DFT results

According to r²SCAN, Co occupying Sc sites at the coincidence-lattice interface of Al₃Sc(111) against N-terminated TiN(111) (most energetically favourable site, 1 impurity atom per 0.87 nm², cell matching 1:4, misorientation 0°, strain on TiN -3.4%/-3.4%) (remark: an idealized interface, with no sites tried inside the TiN) has a shortest Co-Al distance from the solute of 2.24 Å, a shortest Co-N distance from the solute of 2.84 Å, a Bader charge of the Co solute of -3.91 e, a magnetic moment of the Co solute (Hirshfeld) of 0.00 μ_B and a V_Voronoi of the Co solute of 12.0 Å^3.

According to r²SCAN, cobalt substituted for scandium at the coincidence interface of Al₃Sc(111) and oxygen-terminated alpha-quartz SiO₂(0001) (most energetically favourable site, 1 impurity atom per 0.87 nm², cell matching 3:4, misorientation 30°, strain on SiO₂ 1.7%/1.7%) (remark: an idealized interface, with no sites tried inside the SiO2; the partner has distorted; a lower structure may exist) has a shortest Co-Al distance from the solute of 2.28 Å, a Bader charge of the Co solute of -4.31 e, a magnetic moment of the Co solute (Hirshfeld) of 0.00 μ_B and a V_Voronoi of the Co solute of 12.6 Å^3.